Calculated properties

LaBr2, S substituting for Br in a sheet, 1 in 24; r2SCAN; theoretical gap between filled and empty levels: 0.000 eV